DFT-r2SCAN predicts that Ru5CuAl6 (Immm) has an E_f of -0.71 eV per atom.
r2SCAN+rVV10 gives sodium perrhenate (NaReO4) (I4_1/a) a mean atomic volume of 13.3 Å3/atom.
DFT-r2SCAN gives the (061) surface of HoGeSi (Cmcm) an E_vac − EF of 4.36 eV.
Boltzmann equation in the hybrid HSE06 gives Ho5CuS4 (C2/m) a κC/(κP + κC) at 300 K (phonon BTE, HSE06) of 0.73 % and a HSE06-BTE average phonon linewidth normalized by frequency at 300 K of 0.62 %.